At the LDA level, ordered PbS0.5Se0.5 (R-3m, rhombohedral) (remark: doubtful: it includes the strain energy of another functional's geometry) shows an E − E(Pmn21) of -9.46 meV per atom.